Simulation summary

formula	theory	remark	result
(Al$_2$O$_3$)$_{0.653}$(SiO$_2$)$_{0.347}$ glass	r²SCAN with HSE06's shift	a learned potential made the glass	computed band gap energy by the Tauc method 5.92 eV; RI at 633 nm 1.644
Si$_{0.81}$Al$_{0.19}$O$_{0.799}$N$_{0.737}$ glass	r²SCAN with HSE06's shift	a learned potential made the glass	computed band gap energy by the Tauc method 5.02 eV; RI at 633 nm 1.792
In$_{17}$Si$_{22}$Te$_{61}$ glass	r²SCAN+rVV10	a learned potential made the glass	gravimetric density 4.865 g/cc; modulus of elasticity in tension 20.8 GPa; CN_avg 2.92; mean nearest-neighbour bond distance 2.669 Å; formation energy -0.120 eV/atom
amorphous Hf69Al17Y14 oxide	r²SCAN+rVV10	a learned potential made the glass	gravimetric density 8.057 g/cc; modulus of elasticity in tension 146 GPa; ⟨CN_cation⟩ 6.10; mean nearest-neighbour bond distance 2.099 Å; formation energy -3.67 eV/atom
(In$_2$O$_3$)$_{0.389}$(SnO$_2$)$_{0.333}$(ZnO)$_{0.278}$ glass	r²SCAN with HSE06's shift	a learned potential made the glass	RI at 633 nm 2.138
(Al$_2$O$_3$)$_{0.639}$(TiO$_2$)$_{0.23}$(HfO$_2$)$_{0.131}$ glass	r²SCAN+rVV10	a learned potential made the glass	gravimetric density 3.979 g/cc; modulus of elasticity in tension 164 GPa; ⟨CN_cation⟩ 4.94; mean nearest-neighbour bond distance 1.864 Å; formation energy -3.28 eV/atom
(SnO$_2$)$_{0.663}$(Al$_2$O$_3$)$_{0.124}$(WO$_3$)$_{0.213}$ glass	r²SCAN with HSE06's shift	a learned potential made the glass	computed band gap energy by the Tauc method 3.60 eV; RI at 633 nm 1.977
non-crystalline Co$_{58}$Fe$_{20}$B$_{22}$	r2SCAN	a learned potential made the glass	gravimetric density 8.034 g/cc; CN_avg 12.2; mean nearest-neighbour bond distance 2.410 Å; formation energy 0.00373 eV/atom
amorphous Sn37In31Si23Hf9 oxide	r2SCAN	a learned potential made the glass	ε(0) 12.6
Sn$_6$Te$_{74}$S$_{20}$ glass	r²SCAN+rVV10	a learned potential made the glass	gravimetric density 5.310 g/cc; modulus of elasticity in tension 19.6 GPa; CN_avg 2.37; mean nearest-neighbour bond distance 2.722 Å; formation energy 0.0629 eV/atom
Si$_{47}$C$_{16}$N$_{26}$H$_{11}$ glass (at.%, mass density 2.764 g cm⁻³)	r²SCAN with HSE06's shift	a learned potential made the glass; this method failed a lab check: refractive index	RI at 633 nm 2.585
amorphous 67.9SnO₂-18.2Ga₂O₃-10.9ZnO-3In₂O₃ (mol%)	r2SCAN	a learned potential made the glass	ε(0) 14.4
(Al$_2$O$_3$)$_{0.587}$(SiO$_2$)$_{0.413}$ glass	r2SCAN	a learned potential made the glass	ε(0) 6.95
Al$_{0.56}$Hf$_{0.44}$O$_{1.126}$N$_{0.396}$ glass	r²SCAN+rVV10	a learned potential made the glass	gravimetric density 6.572 g/cc; modulus of elasticity in tension 160 GPa; ⟨CN_cation⟩ 5.07; mean nearest-neighbour bond distance 1.982 Å; formation energy -2.89 eV/atom
Si$_{0.67}$La$_{0.2}$Zr$_{0.13}$O$_{1.051}$N$_{0.566}$ glass	r2SCAN	a learned potential made the glass	ε(0) 12.5
Ge$_5$Sb$_{17}$Te$_{20}$Se$_{58}$ glass	r2SCAN	a learned potential made the glass	ε(0) 22.5